Relaxed structures from a DFT study of Sn on B's site at the coherent twin boundary on (111) in BP (F-43m); a rotation twin

They can include metastable forms, forms that only their symmetry keeps from distorting, and reference structures, such as a clean host or a free molecule. Many lattices were held, and may come from another functional. Learned potentials proposed many of the starting structures, and made any amorphous part.

A periodic cell with the fault and a point defect at one site (167 B, 168 P and 1 Sn atoms, charge +1), relaxed in r2SCAN:
336
Lattice="9.6139 -5.5506 0 0 11.1011 0 0 0 36.678" pbc="T T T"
P 4.806 -2.776 1.92
P 8.012 -2.777 1.92
P 3.205 -0.001 1.922
P 6.409 -0.001 1.922
P 1.602 2.774 1.922
P 4.807 2.774 1.922
P 8.011 2.774 1.92
P 0 5.549 1.92
P 3.204 5.549 1.922
P 6.409 5.549 1.92
P 1.603 8.325 1.92
P 0 11.1 1.922
B 4.807 -0.926 2.574
B 8.012 -0.927 2.573
B 0 1.849 2.574
B 3.205 1.849 2.575
B 6.409 1.849 2.574
B 1.602 4.624 2.574
B 4.807 4.624 2.574
B 8.011 4.624 2.573
B 0 7.399 2.568
B 3.205 7.4 2.573
B 6.409 7.399 2.568
B 1.602 10.175 2.574
P 4.807 -0.927 4.533
P 8.012 -0.927 4.531
P -0.001 1.849 4.533
P 3.204 1.849 4.534
P 6.409 1.849 4.533
P 1.602 4.624 4.533
P 4.807 4.624 4.533
P 8.01 4.623 4.531
P 0 7.399 4.523
P 3.204 7.4 4.531
P 6.409 7.399 4.523
P 1.602 10.174 4.533
B 3.205 -1.851 5.186
B 6.41 -1.855 5.179
B 1.602 0.924 5.187
B 4.807 0.924 5.187
B 8.015 0.925 5.179
B 0 3.699 5.186
B 3.204 3.699 5.187
B 6.409 3.699 5.186
B 9.613 3.695 5.179
B 1.599 6.477 5.18
B 4.809 6.477 5.18
B 8.008 6.475 5.18
P 6.413 -1.858 7.135
P 1.598 0.922 7.145
P 4.81 0.922 7.145
P 8.019 0.923 7.135
P -0.001 3.699 7.145
P 3.204 3.703 7.145
P 6.409 3.699 7.145
P 9.609 3.692 7.135
P 1.598 6.481 7.135
P 4.81 6.481 7.135
P 8.004 6.474 7.135
P 3.204 9.249 7.145
B 4.809 -2.773 7.8
B 8.013 -2.781 7.8
B 3.205 -0.003 7.8
B 6.426 -0.011 7.775
B 1.601 2.775 7.8
B 4.808 2.775 7.8
B 8.01 2.77 7.8
B 0.004 5.55 7.8
B 6.405 5.55 7.8
B 9.597 5.539 7.775
B 3.204 5.569 7.775
B 1.6 8.328 7.8
P 6.442 -0.02 9.742
P 9.581 5.531 9.742
P 3.205 5.587 9.742
P 4.812 -2.773 9.787
P 8.012 -2.782 9.787
P 3.205 -0.012 9.787
P 1.593 2.78 9.787
P 4.816 2.78 9.787
P 8.011 2.769 9.787
P 0.005 5.552 9.787
P 6.404 5.552 9.787
P 1.597 8.329 9.787
B 1.559 0.899 10.387
B 4.85 0.899 10.387
B 3.204 3.75 10.387
B 6.416 -1.857 10.452
B 9.609 -1.848 10.453
B 8.02 0.921 10.452
B 6.414 3.702 10.453
B 9.607 3.694 10.452
B 1.6 6.484 10.452
B 4.808 6.484 10.452
B 8.003 6.472 10.452
B 3.205 9.245 10.453
P 1.314 0.758 12.303
P 5.096 0.758 12.303
P 3.205 4.033 12.303
P 6.443 -1.89 12.423
P 9.612 -1.849 12.415
P 8.063 0.916 12.423
P 6.411 3.701 12.415
P 9.581 3.661 12.423
P 1.586 6.524 12.423
P 4.824 6.524 12.423
P 7.961 6.466 12.423
P 3.205 9.248 12.415
B 6.409 -3.701 13.09
B 9.531 -3.703 13.085
B 4.851 -0.996 13.085
B 8.019 -0.929 13.088
Sn 3.205 1.849 13.099
B 6.492 1.848 13.085
B 8.004 4.621 13.088
B 1.563 4.698 13.085
B 4.846 4.698 13.085
B 0.001 7.401 13.09
B 3.205 7.409 13.088
B 1.559 10.105 13.085
P 6.41 -3.7 15.059
P 9.605 -3.707 15.062
P 4.818 -0.929 15.063
P 8.018 -0.928 15.055
P 6.419 1.843 15.063
P 1.605 4.637 15.062
P 4.806 4.637 15.062
P 8.007 4.623 15.055
P 0.001 7.401 15.059
P 3.205 7.407 15.056
P 1.592 10.172 15.062
P 3.205 1.851 15.424
B 8.01 -2.774 15.719
B 6.417 -0.004 15.718
B 9.613 0.002 15.719
B 8.014 2.777 15.719
B 9.607 5.547 15.718
B 3.205 5.559 15.718
B 6.411 5.552 15.719
B 1.603 8.324 15.719
B 4.808 8.324 15.719
B 3.205 -0.053 15.788
B 1.557 2.802 15.787
B 4.854 2.802 15.788
P 8.01 -2.773 17.687
P 3.206 -0.036 17.734
P 6.413 -0.001 17.685
P 9.612 0.002 17.687
P 1.571 2.794 17.734
P 4.84 2.795 17.734
P 8.015 2.778 17.687
P 9.612 5.55 17.685
P 3.206 5.554 17.685
P 6.413 5.553 17.687
P 1.603 8.324 17.687
P 4.808 8.323 17.687
B 8.013 -4.623 18.338
B 6.408 -1.85 18.338
B 1.597 0.922 18.347
B 4.814 0.922 18.347
B 8.012 0.928 18.338
B 3.205 3.708 18.347
B 1.602 6.475 18.338
B 4.81 6.475 18.338
B 0.003 9.251 18.338
B 9.594 -1.838 18.367
B 6.431 3.713 18.367
B 3.206 9.228 18.367
P 8.013 -4.624 20.302
P 6.41 -1.849 20.302
P 9.605 -1.843 20.319
P 1.601 0.925 20.308
P 4.811 0.925 20.308
P 8.012 0.927 20.302
P 3.206 3.705 20.308
P 6.421 3.708 20.318
P 1.603 6.476 20.302
P 4.809 6.476 20.302
P 3.206 9.24 20.319
P 0.002 9.252 20.302
B 6.41 -3.699 20.952
B 9.612 -3.698 20.957
B 4.808 -0.927 20.957
B 8.006 -0.92 20.962
B 3.206 1.851 20.953
B 6.413 1.853 20.957
B 1.601 4.628 20.957
B 4.81 4.628 20.957
B 8.019 4.63 20.962
B 0.001 7.402 20.952
B 3.206 7.394 20.962
B 1.603 10.174 20.957
P 6.411 -3.699 22.914
P 1.603 -0.925 22.917
P 4.809 -0.925 22.917
P 8.009 -0.922 22.919
P 0.001 1.851 22.917
P 3.206 1.851 22.914
P 6.412 1.851 22.917
P 1.603 4.627 22.917
P 4.809 4.628 22.917
P 8.017 4.629 22.919
P 0.001 7.402 22.914
P 3.206 7.398 22.919
B 4.808 -2.775 23.566
B 8.012 -2.774 23.566
B 0.003 0.002 23.569
B 3.206 0.001 23.565
B 6.409 0.002 23.569
B 1.604 2.776 23.565
B 4.809 2.777 23.565
B 8.014 2.777 23.566
B 3.206 5.55 23.569
B 0 5.552 23.566
B 6.412 5.552 23.566
B 1.604 8.326 23.566
P 4.809 -2.775 25.524
P 8.012 -2.775 25.524
P 0.002 0.001 25.526
P 3.206 0.001 25.524
P 6.41 0.001 25.526
P 1.604 2.776 25.524
P 4.808 2.776 25.524
P 8.013 2.776 25.524
P 0.001 5.552 25.524
P 3.206 5.55 25.526
P 6.411 5.552 25.524
P 1.604 8.326 25.524
B 8.013 -4.625 26.176
B 3.206 -1.85 26.175
B 6.41 -1.85 26.176
B 1.604 0.926 26.177
B 4.808 0.926 26.177
B 8.013 0.926 26.176
B 0.001 3.701 26.175
B 3.206 3.701 26.177
B 6.411 3.701 26.175
B 1.603 6.476 26.176
B 4.808 6.476 26.176
B 0.002 9.252 26.176
P 8.012 -4.625 28.159
P 6.41 -1.85 28.159
P 3.206 -1.85 28.158
P 1.604 0.925 28.159
P 4.808 0.925 28.159
P 8.013 0.925 28.159
P 0.001 3.701 28.158
P 3.206 3.7 28.159
P 6.41 3.701 28.158
P 1.603 6.476 28.159
P 4.808 6.476 28.159
P 0.001 9.251 28.159
B 4.808 -2.775 28.814
B 8.013 -2.775 28.814
B 0.001 0 28.814
B 3.206 0 28.814
B 6.41 0 28.814
B 1.603 2.775 28.814
B 4.808 2.775 28.814
B 8.013 2.775 28.814
B 0.001 5.551 28.814
B 3.206 5.551 28.814
B 6.41 5.551 28.814
B 1.604 8.326 28.814
P 4.808 -2.775 30.77
P 8.012 -2.776 30.771
P 0.001 0 30.77
P 3.205 0 30.771
P 6.41 0 30.77
P 1.603 2.775 30.77
P 4.808 2.775 30.771
P 8.012 2.775 30.771
P 0.001 5.55 30.771
P 3.205 5.55 30.77
P 6.41 5.55 30.77
P 1.603 8.326 30.77
B 6.41 -3.701 31.421
B 1.603 -0.925 31.421
B 4.808 -0.925 31.421
B 8.012 -0.925 31.421
B 0.001 1.85 31.421
B 3.205 1.85 31.421
B 6.41 1.85 31.421
B 1.603 4.625 31.421
B 4.808 4.625 31.421
B 8.012 4.625 31.421
B 0.001 7.4 31.421
B 3.205 7.4 31.421
P 6.41 -3.701 33.38
P 1.603 -0.926 33.38
P 4.807 -0.926 33.38
P 8.012 -0.926 33.38
P 0.001 1.849 33.379
P 3.205 1.849 33.38
P 6.41 1.849 33.379
P 1.603 4.625 33.38
P 4.807 4.625 33.38
P 8.012 4.625 33.379
P 0 7.4 33.38
P 3.205 7.4 33.379
B 8.012 -4.626 34.031
B 3.205 -1.851 34.03
B 6.41 -1.851 34.031
B 1.603 0.924 34.031
B 4.807 0.924 34.031
B 8.012 0.924 34.031
B 0.001 3.699 34.03
B 3.205 3.699 34.031
B 6.41 3.699 34.03
B 1.603 6.475 34.031
B 4.807 6.475 34.031
B 0 9.25 34.031
P 3.205 -1.851 35.988
P 6.409 -1.851 35.989
P 1.602 0.924 35.99
P 4.807 0.924 35.99
P 8.012 0.924 35.989
P 0 3.699 35.989
P 3.205 3.699 35.99
P 6.409 3.699 35.989
P 1.603 6.475 35.989
P 4.807 6.475 35.989
P 8.012 6.474 35.989
P 0 9.25 35.989
B 4.807 -2.776 36.64
B 8.012 -2.776 36.64
B 3.205 -0.001 36.641
B 6.409 -0.001 36.641
B 1.602 2.774 36.641
B 4.807 2.774 36.641
B 8.011 2.774 36.64
B 0 5.549 36.64
B 3.205 5.549 36.641
B 6.409 5.549 36.64
B 1.603 8.325 36.64
B 0 11.1 36.641

A periodic cell with the fault and a point defect at one site (167 B, 168 P and 1 Sn atoms, charge +1), relaxed in r2SCAN:
336
Lattice="9.6139 -5.5506 0 0 11.1011 0 0 0 36.678" pbc="T T T"
P 4.807 -2.775 1.927
P 8.012 -2.775 1.927
P 0 0.001 1.928
P 3.204 0 1.927
P 6.409 0.001 1.927
P 1.602 2.776 1.927
P 4.806 2.776 1.927
P 8.011 2.776 1.927
P 0 5.552 1.927
P 3.204 5.551 1.927
P 6.409 5.551 1.927
P 1.602 8.326 1.927
B 6.41 -3.7 2.579
B 1.602 -0.925 2.579
B 4.807 -0.925 2.578
B 8.012 -0.924 2.578
B 0 1.851 2.579
B 3.204 1.851 2.579
B 6.409 1.851 2.578
B 1.602 4.626 2.578
B 4.807 4.626 2.578
B 8.011 4.626 2.579
B 0 7.402 2.579
B 3.205 7.402 2.578
P 6.41 -3.7 4.538
P 1.602 -0.924 4.538
P 4.807 -0.925 4.536
P 8.012 -0.924 4.536
P 0 1.851 4.538
P 3.204 1.851 4.538
P 6.409 1.851 4.536
P 1.602 4.627 4.536
P 4.807 4.626 4.536
P 8.011 4.626 4.538
P 0 7.402 4.538
P 3.205 7.402 4.536
B 8.012 -4.625 5.19
B 3.205 -1.85 5.189
B 6.41 -1.849 5.188
B 1.602 0.926 5.19
B 4.807 0.925 5.188
B 8.011 0.926 5.188
B 0 3.702 5.189
B 3.204 3.702 5.188
B 6.409 3.701 5.189
B 1.603 6.477 5.188
B 4.807 6.475 5.188
B 0 9.252 5.19
P 8.012 -4.625 7.148
P 3.206 -1.85 7.147
P 6.411 -1.849 7.144
P 1.602 0.926 7.148
P 4.807 0.924 7.144
P 8.01 0.927 7.144
P 0 3.703 7.147
P 3.203 3.702 7.144
P 6.408 3.7 7.147
P 1.604 6.478 7.144
P 4.807 6.475 7.144
P 0 9.252 7.148
B 4.812 -2.778 7.795
B 8.012 -2.774 7.8
B 0 0.001 7.805
B 3.205 0.001 7.8
B 6.41 0.001 7.802
B 1.602 2.776 7.8
B 4.802 2.773 7.795
B 8.011 2.776 7.8
B 0 5.557 7.795
B 3.205 5.551 7.802
B 6.409 5.551 7.8
B 1.603 8.326 7.8
P 4.819 -2.781 9.772
P 8.013 -2.771 9.783
P 0.001 0.001 9.79
P 3.208 -0.002 9.783
P 6.41 0.001 9.786
P 1.602 2.78 9.783
P 4.796 2.769 9.772
P 8.008 2.775 9.782
P 6.407 5.548 9.782
P 0.001 5.564 9.772
P 3.205 5.551 9.786
P 1.607 8.325 9.782
B 8.011 -4.624 10.445
B 3.223 -1.86 10.42
B 6.412 -1.85 10.445
B 1.604 0.927 10.445
B 4.806 0.923 10.446
B 8.011 0.928 10.445
B 0 3.722 10.42
B 3.202 3.701 10.445
B 6.392 3.69 10.42
B 1.604 6.479 10.445
B 4.809 6.474 10.446
B 0 9.25 10.445
P 8.002 -4.619 12.404
P 3.237 -1.868 12.361
P 6.414 -1.848 12.406
P 1.613 0.931 12.404
P 4.807 0.921 12.406
P 8.009 0.929 12.406
P 0.001 3.737 12.361
P 3.201 3.702 12.406
P 6.378 3.683 12.361
P 1.607 6.479 12.406
P 4.809 6.472 12.406
P 0.001 9.24 12.404
B 1.646 -0.95 12.998
B 0.001 1.9 12.998
B 7.969 4.601 12.998
B 6.405 -3.697 13.067
B 4.816 -0.927 13.065
B 8.01 -0.916 13.065
B 6.403 1.845 13.065
B 3.21 1.853 13.067
B 1.605 4.634 13.065
B 4.799 4.623 13.065
B 0.001 7.396 13.067
B 3.212 7.395 13.065
P 1.893 -1.092 14.918
P 0.001 2.184 14.918
P 7.723 4.459 14.918
P 6.408 -3.699 15.032
P 4.858 -0.934 15.039
P 7.995 -0.877 15.039
P 6.377 1.811 15.04
P 3.207 1.852 15.032
P 4.758 4.616 15.039
P 1.621 4.674 15.039
P 0.001 7.399 15.032
P 3.239 7.362 15.039
B 4.815 -2.779 15.704
B 7.973 -2.703 15.702
Sn 0.001 0 15.712
B 3.288 -0.002 15.702
B 6.41 0 15.706
B 7.969 2.705 15.702
B 1.642 2.848 15.702
B 4.801 2.771 15.704
B 6.327 5.548 15.702
B 0.001 5.559 15.704
B 3.205 5.55 15.706
B 1.646 8.255 15.702
P 4.813 -2.779 17.672
P 8.015 -2.764 17.679
P 3.215 -0.008 17.679
P 6.41 0 17.675
P 1.601 2.786 17.679
P 4.803 2.772 17.672
P 8.002 2.771 17.679
P 6.401 5.543 17.679
P 0.001 5.556 17.672
P 3.206 5.55 17.675
P 1.614 8.322 17.679
P 0.001 0 18.038
B 3.213 -1.855 18.335
B 6.409 -1.849 18.335
B 4.81 0.925 18.335
B 8.012 0.923 18.335
B 0.001 3.708 18.335
B 3.207 3.701 18.335
B 6.403 3.696 18.335
B 1.604 6.473 18.335
B 4.806 6.476 18.335
B 7.966 -4.599 18.404
B 1.649 0.951 18.404
B 0.001 9.198 18.404
P 3.209 -1.853 20.301
P 6.408 -1.849 20.303
P 4.811 0.926 20.304
P 8.013 0.921 20.304
P 0.001 3.703 20.301
P 3.209 3.701 20.303
P 6.408 3.698 20.301
P 1.604 6.472 20.304
P 4.805 6.476 20.304
P 7.981 -4.608 20.35
P 1.635 0.943 20.35
P 0.001 9.213 20.35
B 6.39 -3.689 20.983
B 1.609 -0.929 20.964
B 4.808 -0.924 20.954
B 8.011 -0.927 20.954
B 6.412 1.848 20.954
B 0.001 1.856 20.964
B 3.226 1.861 20.983
B 1.605 4.623 20.954
B 4.808 4.627 20.954
B 8.007 4.621 20.964
B 0.001 7.376 20.983
B 3.204 7.399 20.954
P 6.4 -3.696 22.935
P 1.606 -0.928 22.924
P 4.808 -0.925 22.919
P 8.012 -0.927 22.918
P 6.411 1.849 22.919
P 0.001 1.852 22.925
P 3.216 1.855 22.935
P 1.604 4.624 22.918
P 4.808 4.625 22.919
P 8.01 4.623 22.924
P 0.001 7.388 22.935
P 3.205 7.4 22.918
B 4.802 -2.773 23.578
B 8.01 -2.775 23.573
B 0.001 -0.001 23.569
B 3.208 0 23.573
B 6.41 -0.001 23.569
B 1.606 2.776 23.573
B 4.814 2.778 23.578
B 8.012 2.771 23.573
B 0.001 5.542 23.578
B 3.206 5.549 23.569
B 6.408 5.551 23.573
B 1.603 8.322 23.573
P 4.804 -2.774 25.534
P 8.012 -2.776 25.532
P 0.001 -0.001 25.53
P 3.207 -0.001 25.532
P 6.41 -0.001 25.529
P 1.604 2.775 25.532
P 4.812 2.776 25.534
P 8.012 2.773 25.532
P 0.001 5.545 25.534
P 3.206 5.549 25.529
P 6.409 5.549 25.532
P 1.604 8.324 25.532
B 8.012 -4.627 26.181
B 3.204 -1.851 26.186
B 6.409 -1.851 26.182
B 1.604 0.924 26.181
B 4.809 0.924 26.182
B 8.013 0.923 26.182
B 0.001 3.697 26.186
B 3.207 3.7 26.182
B 6.412 3.7 26.186
B 1.603 6.473 26.182
B 4.807 6.475 26.182
B 0.001 9.249 26.181
P 8.012 -4.627 28.165
P 3.205 -1.851 28.167
P 6.41 -1.851 28.165
P 1.603 0.924 28.165
P 4.808 0.924 28.165
P 8.012 0.923 28.165
P 0.001 3.698 28.167
P 3.206 3.699 28.165
P 6.411 3.7 28.167
P 1.603 6.474 28.165
P 4.807 6.474 28.165
P 0.001 9.25 28.165
B 4.808 -2.776 28.821
B 8.012 -2.777 28.821
B 0.001 -0.001 28.82
B 3.205 -0.001 28.821
B 6.41 -0.001 28.821
B 1.603 2.774 28.821
B 4.808 2.774 28.821
B 8.013 2.774 28.821
B 0.001 5.549 28.821
B 3.205 5.549 28.821
B 6.41 5.55 28.821
B 1.603 8.324 28.821
P 4.807 -2.776 30.777
P 8.012 -2.776 30.777
P 0 -0.001 30.776
P 3.205 -0.001 30.777
P 6.41 -0.001 30.777
P 1.603 2.774 30.777
P 4.807 2.774 30.777
P 8.012 2.774 30.777
P 0 5.55 30.777
P 3.205 5.55 30.777
P 6.41 5.55 30.777
P 1.602 8.325 30.777
B 6.41 -3.701 31.428
B 1.603 -0.926 31.427
B 4.807 -0.926 31.427
B 8.012 -0.926 31.427
B 0 1.849 31.427
B 3.205 1.849 31.428
B 6.41 1.849 31.427
B 1.603 4.625 31.427
B 4.807 4.625 31.427
B 8.012 4.625 31.427
B 0 7.4 31.428
B 3.205 7.4 31.427
P 6.409 -3.701 33.386
P 1.602 -0.926 33.386
P 4.807 -0.926 33.386
P 8.012 -0.926 33.386
P 0 1.85 33.386
P 3.205 1.85 33.386
P 6.409 1.85 33.386
P 1.602 4.625 33.386
P 4.807 4.625 33.386
P 8.012 4.625 33.386
P 0 7.4 33.386
P 3.205 7.4 33.386
B 8.012 -4.626 34.037
B 3.205 -1.85 34.037
B 6.41 -1.85 34.037
B 1.602 0.925 34.037
B 4.807 0.925 34.037
B 8.012 0.925 34.037
B 0 3.7 34.037
B 3.205 3.7 34.037
B 6.409 3.7 34.037
B 1.603 6.475 34.037
B 4.807 6.475 34.037
B 0 9.251 34.037
P 8.012 -4.625 35.995
P 3.205 -1.85 35.996
P 6.409 -1.85 35.996
P 1.602 0.925 35.996
P 4.807 0.925 35.995
P 8.011 0.925 35.996
P 0 3.701 35.996
P 3.204 3.7 35.996
P 6.409 3.701 35.996
P 1.602 6.476 35.995
P 4.807 6.476 35.995
P 0 9.251 35.996
B 4.807 -2.775 36.646
B 8.012 -2.775 36.647
B 0 0 36.647
B 3.205 0 36.647
B 6.409 0 36.647
B 1.602 2.775 36.647
B 4.807 2.775 36.646
B 8.012 2.776 36.647
B 0 5.551 36.646
B 3.205 5.551 36.647
B 6.409 5.551 36.647
B 1.602 8.326 36.647

A periodic cell with the fault and a point defect at one site (167 B, 168 P and 1 Sn atoms, charge +1), relaxed in r2SCAN:
336
Lattice="9.6139 -5.5506 0 0 11.1011 0 0 0 36.678" pbc="T T T"
P 4.801 -2.772 1.949
P 4.812 2.778 1.949
P -0.001 5.545 1.949
P 8 -2.771 1.956
P 3.213 0.007 1.956
P 6.409 0 1.952
P 1.612 2.779 1.956
P 8.013 2.764 1.956
P 3.204 5.55 1.952
P 6.4 5.558 1.956
P 1.6 8.315 1.956
P -0.001 0 2.314
B 6.402 -3.696 2.612
B 4.808 -0.926 2.612
B 8.011 -0.923 2.612
B 6.407 1.849 2.612
B 3.211 1.854 2.612
B 1.602 4.628 2.612
B 4.805 4.625 2.612
B 0 7.393 2.612
B 3.206 7.399 2.612
B 1.647 -0.951 2.681
B -0.001 1.903 2.681
B 7.965 4.6 2.681
P 6.406 -3.699 4.578
P 1.633 -0.943 4.627
P 4.809 -0.927 4.58
P 8.011 -0.922 4.58
P 6.406 1.848 4.58
P -0.001 1.887 4.627
P 3.207 1.852 4.578
P 1.602 4.629 4.58
P 4.804 4.624 4.58
P 7.979 4.607 4.627
P -0.001 7.398 4.578
P 3.207 7.399 4.58
B 8.005 -4.622 5.24
B 6.411 -1.849 5.231
B 1.607 0.929 5.24
B 4.806 0.923 5.231
B 8.01 0.926 5.231
B 3.202 3.701 5.231
B 1.604 6.477 5.231
B 4.807 6.474 5.231
B -0.001 9.245 5.24
B 3.225 -1.862 5.26
B 0 3.724 5.26
B 6.388 3.688 5.26
P 8.008 -4.624 7.2
P 3.215 -1.856 7.209
P 6.41 -1.85 7.194
P 1.604 0.927 7.2
P 4.806 0.924 7.194
P 8.011 0.926 7.194
P 0 3.713 7.21
P 3.203 3.7 7.194
P 6.398 3.694 7.21
P 1.602 6.477 7.194
P 4.807 6.475 7.194
P -0.001 9.248 7.2
B 8.011 -2.772 7.85
B 0 0 7.846
B 3.207 -0.002 7.85
B 6.409 0 7.846
B 1.602 2.779 7.85
B 8.009 2.774 7.85
B 6.406 5.549 7.85
B 3.204 5.551 7.846
B 1.605 8.325 7.85
B 4.813 -2.779 7.854
B 4.8 2.772 7.855
B 0 5.558 7.855
P 4.81 -2.777 9.835
P 8.011 -2.774 9.833
P 0 0 9.831
P 3.205 0 9.833
P 6.409 0 9.831
P 1.602 2.777 9.833
P 4.804 2.774 9.835
P 8.011 2.775 9.833
P 0 5.555 9.835
P 3.205 5.551 9.831
P 6.408 5.551 9.833
P 1.603 8.326 9.833
B 8.011 -4.625 10.487
B 3.205 -1.851 10.487
B 6.41 -1.849 10.489
B 1.602 0.926 10.486
B 4.807 0.924 10.488
B 8.01 0.926 10.489
B 0 3.702 10.487
B 3.204 3.701 10.489
B 6.408 3.7 10.487
B 1.603 6.476 10.489
B 4.806 6.475 10.489
B 0 9.251 10.487
P 8.012 -4.625 12.444
P 3.205 -1.85 12.444
P 6.41 -1.849 12.445
P 1.602 0.926 12.444
P 4.807 0.925 12.445
P 8.011 0.926 12.445
P 0 3.701 12.444
P 3.204 3.702 12.445
P 6.409 3.701 12.444
P 1.603 6.477 12.445
P 4.807 6.476 12.445
P 0 9.252 12.444
B 6.409 -3.7 13.094
B 1.602 -0.924 13.093
B 4.807 -0.925 13.095
B 8.012 -0.924 13.095
B 0 1.851 13.094
B 3.204 1.851 13.094
B 6.409 1.851 13.095
B 1.602 4.626 13.095
B 4.807 4.626 13.095
B 8.011 4.626 13.094
B 0 7.401 13.094
B 3.205 7.402 13.095
P 6.409 -3.7 15.053
P 1.602 -0.924 15.053
P 4.807 -0.924 15.054
P 8.011 -0.924 15.054
P 0 1.851 15.053
P 3.204 1.851 15.053
P 6.409 1.851 15.054
P 1.602 4.627 15.054
P 4.807 4.626 15.054
P 8.011 4.626 15.053
P 0 7.402 15.053
P 3.205 7.402 15.054
B 4.807 -2.775 15.704
B 8.011 -2.774 15.704
B 0 0.001 15.703
B 3.204 0.001 15.704
B 6.409 0.001 15.704
B 1.602 2.776 15.704
B 4.806 2.776 15.704
B 8.011 2.776 15.704
B 0 5.552 15.704
B 3.204 5.551 15.704
B 6.409 5.551 15.704
B 1.602 8.327 15.704
P 4.807 -2.774 17.663
P 8.011 -2.774 17.663
P 0 0.001 17.662
P 3.204 0.001 17.663
P 6.409 0.001 17.663
P 1.602 2.776 17.663
P 4.807 2.776 17.663
P 8.012 2.776 17.663
P 0 5.552 17.663
P 3.204 5.552 17.663
P 6.409 5.552 17.663
P 1.602 8.327 17.663
B 8.011 -4.624 18.313
B 3.204 -1.849 18.314
B 6.409 -1.849 18.314
B 1.602 0.926 18.313
B 4.807 0.926 18.314
B 8.011 0.926 18.314
B 0 3.701 18.314
B 3.204 3.701 18.314
B 6.409 3.701 18.314
B 1.602 6.477 18.314
B 4.807 6.477 18.314
B 0 9.252 18.314
P 8.011 -4.624 20.272
P 3.205 -1.849 20.273
P 6.409 -1.849 20.273
P 1.602 0.926 20.272
P 4.807 0.926 20.272
P 8.012 0.926 20.272
P 0 3.701 20.273
P 3.205 3.701 20.273
P 6.409 3.701 20.273
P 1.602 6.477 20.272
P 4.807 6.477 20.272
P 0 9.252 20.272
B 6.409 -3.7 20.923
B 1.602 -0.924 20.924
B 4.807 -0.924 20.924
B 8.012 -0.924 20.924
B 0 1.851 20.924
B 3.205 1.851 20.923
B 6.409 1.851 20.924
B 1.602 4.626 20.924
B 4.807 4.626 20.924
B 8.012 4.626 20.924
B 0 7.402 20.923
B 3.205 7.401 20.924
P 6.409 -3.7 22.882
P 1.603 -0.924 22.882
P 4.807 -0.924 22.882
P 8.012 -0.925 22.882
P 0 1.851 22.882
P 3.205 1.851 22.882
P 6.41 1.851 22.882
P 1.603 4.626 22.882
P 4.808 4.626 22.882
P 8.012 4.626 22.882
P 0 7.401 22.882
P 3.205 7.401 22.882
B 4.807 -2.775 23.534
B 8.011 -2.775 23.533
B 0 0.001 23.534
B 3.205 0.001 23.533
B 6.41 0.001 23.534
B 1.603 2.776 23.533
B 4.807 2.776 23.534
B 8.012 2.776 23.533
B 0 5.551 23.534
B 3.205 5.551 23.534
B 6.41 5.552 23.533
B 1.602 8.326 23.533
P 4.807 -2.775 25.491
P 8.011 -2.775 25.491
P 0.001 0.001 25.492
P 3.205 0.001 25.491
P 6.41 0 25.491
P 1.603 2.775 25.491
P 4.808 2.776 25.491
P 8.013 2.776 25.491
P 0 5.551 25.491
P 3.205 5.551 25.491
P 6.41 5.552 25.491
P 1.602 8.326 25.491
B 8.012 -4.625 26.145
B 3.204 -1.849 26.142
B 6.409 -1.85 26.145
B 1.603 0.925 26.145
B 4.808 0.926 26.145
B 8.012 0.925 26.145
B 0 3.699 26.142
B 3.205 3.701 26.145
B 6.411 3.702 26.142
B 1.603 6.476 26.145
B 4.807 6.476 26.145
B 0 9.252 26.145
P 8.012 -4.625 28.128
P 3.202 -1.849 28.121
P 6.408 -1.85 28.127
P 1.602 0.925 28.128
P 4.808 0.926 28.127
P 8.012 0.924 28.127
P 0 3.697 28.121
P 3.206 3.701 28.127
P 6.412 3.702 28.121
P 1.602 6.474 28.127
P 4.806 6.477 28.127
P 0 9.251 28.128
B 4.801 -2.772 28.779
B 8.012 -2.775 28.784
B 0 0 28.789
B 3.205 0 28.784
B 6.409 0 28.787
B 1.602 2.776 28.784
B 4.813 2.779 28.778
B 8.012 2.776 28.784
B 0 5.544 28.779
B 3.205 5.551 28.787
B 6.409 5.55 28.784
B 1.603 8.326 28.784
P 4.796 -2.769 30.73
P 8.008 -2.774 30.739
P 0 0 30.747
P 3.207 0.002 30.739
P 6.409 0 30.744
P 1.605 2.777 30.74
P 4.818 2.782 30.73
P 8.012 2.772 30.739
P 0 5.538 30.73
P 3.204 5.551 30.744
P 6.406 5.553 30.739
P 1.602 8.322 30.739
B 6.392 -3.69 31.37
B 1.604 -0.926 31.397
B 4.805 -0.923 31.397
B 8.011 -0.927 31.397
B 0 1.852 31.397
B 3.222 1.861 31.371
B 6.412 1.851 31.397
B 1.603 4.623 31.397
B 4.808 4.628 31.397
B 8.01 4.625 31.397
B 0 7.381 31.371
B 3.202 7.401 31.397
P 6.377 -3.682 33.314
P 3.236 1.868 33.315
P 0 7.364 33.315
P 1.612 -0.931 33.359
P 4.806 -0.921 33.361
P 8.008 -0.928 33.361
P 6.413 1.849 33.36
P 0 1.861 33.36
P 1.605 4.622 33.361
P 4.807 4.63 33.361
P 8.001 4.62 33.359
P 3.2 7.399 33.361
B 7.968 -4.6 33.953
B 3.209 -1.853 34.022
B 6.403 -1.845 34.02
B 4.815 0.928 34.02
B 8.009 0.917 34.02
B 1.646 0.95 33.953
B 0 3.706 34.023
B 3.211 3.706 34.02
B 6.404 3.698 34.023
B 1.604 6.467 34.02
B 4.799 6.478 34.02
B 0 9.201 33.953
P 7.721 -4.458 35.873
P 1.891 1.092 35.873
P -0.001 8.916 35.873
P 3.206 -1.851 35.987
P 6.376 -1.811 35.994
P 4.857 0.934 35.994
P 7.993 0.877 35.994
P -0.001 3.703 35.987
P 3.237 3.739 35.994
P 6.406 3.7 35.987
P 1.619 6.427 35.994
P 4.756 6.485 35.994
B 4.799 -2.771 36.659
B 7.968 -2.705 36.657
B 3.287 0.003 36.657
B 6.409 0 36.661
B 7.971 2.702 36.657
B 1.645 2.846 36.657
B 4.814 2.779 36.659
B 0 5.543 36.659
B 3.204 5.551 36.661
B 6.326 5.553 36.657
B 1.641 8.253 36.657
Sn -0.001 11.1 36.666
